Simulation summary

DFT-PBE gives tetragonal TiSn₃O₈ in I4̄2m a lowest q = 0 optical phonon frequency ν_opt (minus sign if imaginary) of -99.16 cm⁻¹, an ε∞ (isotropic average) of 5.798 and a static refractive index n(0) averaged over directions of 2.408. DFT-r2SCAN predicts that tetragonal AuTlTe₂ in I4̄m2 (-2.25% biaxial strain in the (001) plane) has a lowest q = 0 optical phonon frequency ν_opt (minus sign if imaginary) of 34.27 cm⁻¹.